At the r²SCAN level, the hafnium zirconium carbide HfZr5C6 in C2/m, #12 (+0.75% (100) biaxial strain) shows a calculated bandgap energy of 0.00 eV.